crystal; space group; theory; result
RbNbO(AsO4)Cl; P4/nmm; HSE06 hybrid DFT; "calculated least direct gap 4.83 eV; calculated band gap with spin-orbit coupling 4.80 eV"
O1 Se2 Tl6; C2/m; HSE06 hybrid DFT; "calculated least direct gap 0.64 eV; calculated band gap with spin-orbit coupling 0.00 eV"
ordered Sr3Sb0.5AsP0.5; P21/c; r2SCAN+rVV10; "calculated least direct gap 1.26 eV; calculated band gap with spin-orbit coupling 1.20 eV"
Ag2 Ge1 Mn1 S4; I-42m; HSE06 hybrid DFT; calculated least direct gap 1.94 eV